Calculated properties

Rb4U3O8(AsO4)2 (P21/m); DFT-r2SCAN; bulk modulus K: 42 GPa